Computed values

r2SCAN+rVV10 gives Ba₃Au₃As₂ (space group Cmcm, #63) a reflectivity (450 nm) of 41 %, a reflectivity (550 nm) of 41 %, a reflectivity (633 nm) of 42 % and a reflectivity (650 nm) of 42 %.
r²SCAN predicts that MgZr2Ir3 (space group P4/mmm) has a bulk modulus B0 of 168 GPa.
r²SCAN predicts that Mg₂Cu₃Ga₂ (space group C2/m, #12) has an interband imaginary permittivity ε″ at 0.5 eV of 62, an interband imaginary permittivity ε″ at 0.75 eV of 59, an interband imaginary permittivity ε″ at 1 eV of 32, an interband imaginary permittivity ε″ at 1.25 eV of 25, an interband imaginary permittivity ε″ at 1.5 eV of 28 and an interband imaginary permittivity ε″ at 2 eV of 28.
r2SCAN+U gives LaCoO3 (space group C2/c) an n-type DOS effective mass of 1.4 m_e, an effective density of states for electrons at T = 300 K of 4e+19 per cm³, an energy difference between the first and second conduction bands of 0.12 eV, an effective hole mass of 3.1 m_e, a mh* (DOS) of 4.3 m_e and a valence-band effective DOS at 300 K of 2.2e+20 per cm³.